First-principles data

r²SCAN-D4/SMD//B3LYP-D4 run on aqueous reaction H3PO4 + Al(OH)2(NHAl(OH)2(H2O))(H2O) → P(O)(OH)2(OAl(OH)2(H2O)) + Al(OH)2(NH2)(H2O), 1 M undissociated species in pure water, implicit solvent only (remark: checked against only a few measurements) finished: G(products) − G(reactants) at 25 °C = -70.6 kJ mol⁻¹
BEEF-vdW on rev-vdW-DF2 geometries run on β-Si3N4(0001) surface with 6.0 OH/nm² and 6.0 NH/nm², ordered monolayer of the silanetriol C12H28O3Si (O-H* + R-Si(OH)3 → O-Si(OH)2R* + H2O, R = dodecyl) (remark: not checked against measurements; the silanes aren't cross-linked; a small difference, which magnifies errors) finished: differential reaction energy per molecule from 2.00 to 4.00 molecules/nm² (negative = favorable) = -0.4 eV
PBEsol run on Ge3IrSr in I4mm, #107, r2SCAN lattice parameters and atomic positions finished: ρλ along the a axis at constant λ = 24.2 ×10⁻¹⁶ Ω m², c-axis ρ₀λ figure of merit in the constant-mean-free-path approximation = 14.6 ×10⁻¹⁶ Ω m², ρ0λ from the directionally averaged conductivity in the constant-mean-free-path approximation = 19.8 ×10⁻¹⁶ Ω m²
PBEsol + Boltzmann transport with a constant mean free path run on GaPdY in Pnma, #62, geometry optimized at the r²SCAN level, axis convention b < a < c (remark: the same calculation in r2SCAN missed its lab check) finished: initial slope dρ_H/dB of the ordinary Hall resistivity for B ∥ a at 295 K (negative if electron-like) = -1.52 ×10⁻¹⁰ m³/C, weak-field ordinary Hall coefficient at 295 K with the magnetic field along the b axis = -1.58 ×10⁻¹⁰ m³/C, 295 K low-field ordinary Hall coefficient (B along c, electrons negative, holes positive) = -0.123 ×10⁻¹⁰ m³/C, ordinary RH at 295 K (low-field limit, directional average, negative if electron-like) = -1.07 ×10⁻¹⁰ m³/C
r²SCAN-D4//ωB97X-D3(BJ) run on gas-phase dissociative ionization e⁻ + Mo(EtCp)2H2 → Mo(EtCp)H2⁺ (rearranged) + EtCp + 2 e⁻ (remark: not checked against measurements) finished: Eth (thermochemical, 0 K) = 11.18 eV
CCSD(T)//PBE0-D3(BJ) run on gas-phase reaction ZnCp2 + H2O → ZnCp(OH) + CpH (remark: not checked against measurements; the barrier from the reactants' complex may be much higher) finished: single-step enthalpy barrier at 298 K from separated reactants = 35.8 kJ mol⁻¹
optB88-vdW//r²SCAN+rVV10 run on bare W(110), reaction [C5H7O2]* + Mo(C6H6)2 → [C5H7O2]Mo(C6H6)* + C6H6 at a full inhibitor layer of acetylacetone (enol) (bound by Hacac → C5H7O2* + ½ H2; 2.7 per nm²), 1.48 nm² cell (remark: not checked against measurements; a structure isn't fully relaxed; from a constrained structure, not a true saddle) finished: transition-state energy referenced to the reactants at infinite separation = 1.39 eV
PBEsol run on m-HfO2 (P21/c), in-plane cell vectors of the polar phase's (101) plane scaled by 0% biaxial strain, own orientation of lowest energy (remark: not checked against measurements; the monoclinic phase is strongly distorted) finished: total energy relative to the ferroelectric orthorhombic (Pca2_1) film = 64.8 meV per formula unit
r²SCAN+rVV10 run on bare monoclinic WO3(001), ligand transfer O* + Hhfac → O-H* + hfac*, which hands hfac to a top W atom (originally bonded to 5 O), 1.08 nm² cell finished: ZPE correction to the adsorption energy before reaction = 0.01 eV
HSE06 on r²SCAN+rVV10 geometries run on substitutional O on the N site at the 180° domain wall lying in the (21-30) plane of wurtzite AlN, an IDB* broken by a kink at every 2.5 cells, which steps forward by shifting these kinks along, carrying one defect of charge +1 on every 82 Å² of wall (remark: not checked against measurements) finished: domain-wall motion barrier without the defect, for the same wall area = 1.011 eV
RPBE run on fcc Ir in Fm-3m, H migration by the interstitial mechanism, path: the lowest for long-range travel finished: migration energy ΔEm = 0.31 eV
r2SCAN run on C at the fcc Rh Σ7 (321)[-111] symmetric tilt GB, lowest-energy interstitial site, one solute atom per 0.81 nm² (remark: this method missed its lab check) finished: ΔE_seg from a bulk Rh interstitial site (negative = attractive) = -0.45 eV
ωB97X-D3(BJ) run on TaI4···CH3I product complex formed by gas-phase abstraction from TaI5 by CH3, doublet state finished: S_rel (298 K, 1 bar, separated reactants as zero) = -129.4 J/(mol K), Hirshfeld partial charge summed over the first reactant's atoms = -0.07 e, net spin population (α − β) on the first reactant moiety = 0.99
ωB97M-V/SMD//B3LYP-D4 run on aqueous cleavage of the Si-Cl bond of Si(OSiH3)(OH)2-Cl (a cluster model of SiO2 with leftover Cl) by acid hydrolysis with H3O⁺, with 3 extra explicit water molecules and 1 M etchant, via an associative route (remark: this method missed its lab check; probably too high, as the hydronium must stay beside the bond) finished: ΔG‡(25 °C, largest rise from reactants or any earlier minimum) = 61.2 kJ mol⁻¹, log₁₀(k_TST/s⁻¹) per bond (25 °C, [etchant] = 1 M) = 2.1, log_10 of the per-bond second-order Eyring rate constant (M⁻¹ s⁻¹) at 25 °C in the dilute limit = 2.1
r²SCAN-D4//ωB97X-D3(BJ) run on the reactant complex of the gas-phase oxidative addition Pt(CH3)2(CO) + HCl → PtH(CH3)2Cl(CO), singlet (remark: not checked against measurements) finished: relative enthalpy at 298 K (vs. separated reactants) = -42.2 kJ mol⁻¹
r²SCAN on HSE06 geometries run on GaN, Fe_{i} center, charge +1, spin 3/2, about C3v symmetry, nucleus: Ga with 4 N at 1.94 to 1.95 Å, 3.83 Å from the atom with the most spin, mean of 3 alike finished: ⁶⁹Ga quadrupole coupling constant = -3.76 MHz, atomic spin population (Voronoi partitioning) = 0.001 electrons
r²SCAN+rVV10//rev-vdW-DF2 run on bond-breaking step that turns adsorbed Ti(NH3)Cl into adsorbed Ti(NH2)Cl plus hydrogen adatom on N/Ti-terminated TiN(100) (remark: the same calculation in rev-vdW-DF2 missed its lab check) finished: reaction barrier measured from the adsorbed reactant = 0.48 eV
r2SCAN run on parkerite-type Bi2Pd3Se2, DFT structure at the r2SCAN level, a axis longest and c shortest finished: ρ0λ from the directionally averaged conductivity in the constant-mean-free-path approximation = 25.7 ×10⁻¹⁶ Ω m²
HSE06 on r²SCAN geometries run on amorphous indium gallium oxide with an atomic In:Ga ratio of 1:2, In atom (neighbours O at 2.10, 2.14, 2.16, 2.18, 2.19 and 2.27 Å; nearest metal Ga at 3.10 Å; 3.06 Å from the defect) at interstitial H (charge +1; as a hydroxyl; nearest metals Ga at 2.4 Å, Ga at 2.5 Å, In at 2.6 Å, In at 2.9 Å and In at 3.1 Å) (remark: such values missed their lab check, which had only other elements; a learned potential made the glass; the sign means little, as η is near 1) finished: ¹¹⁵In C_Q = -154 MHz, EFG asymmetry parameter η = 0.95
ωB97M-V//ωB97X-D3(BJ) run on gas-phase dissociative electron attachment e⁻ + SiMe3(NiPr2) → SiMe2(NiPr2) + CH3⁻ (remark: not checked against measurements) finished: Eth (thermochemical, 0 K) = 3.89 eV
ωB97M-V//ωB97X-D3(BJ) run on gas-phase dissociation SiMe2(OSiMe3)2 → (CH3)3SiOSi(CH3)OSi(CH3)3 + CH3, parent molecule: octamethyltrisiloxane (remark: not checked against measurements) finished: dissociation energy at 0 K = 4.16 eV
PBE0-D3(BJ)//ωB97X-D3(BJ) run on cleavage of the SbCl3–PH3 bond in gas-phase SbCl3(PH3) (remark: not checked against measurements) finished: dissociation energy at 0 K = 0.21 eV
rev-vdW-DF2//r²SCAN+rVV10 run on α-cristobalite SiO2(101) slab terminated by single silanols at a coverage of 4.9 nm⁻², reaction O-H* + MoO2Cl2 → O-MoO2Cl* + HCl at a full inhibitor layer of (dimethylamino)trimethylsilane (bound by SiMe3(NMe2) + H* → SiC3H9* + C2H7N; 2.5 per nm²), less one molecule per cell,, slab cell with a surface area of 1.63 nm² (remark: not checked against measurements) finished: transition-state energy referenced to the reactants at infinite separation = 0.21 eV, activation barrier relative to the adsorbed state = 0.79 eV, adsorbed-product state energy with respect to the isolated reactants = -0.10 eV, ΔEr for non-interacting reactants going to non-interacting products = -0.01 eV
PBEsol run on Sc-enriched APB on (1 0 0) with fault vector 1/2[1 -1 1] in CsCl-type ScAl (remark: not checked against measurements) finished: antiphase domain boundary energy at the elemental aluminum chemical potential = 1.396 J/m^2